DFT results

Compound	Symmetry	Method	Remark	K0 [GPa]
AuCr2GaO4	C2/m, monoclinic	MACE-MPA-0 (machine-learned potential)	not the ground state	105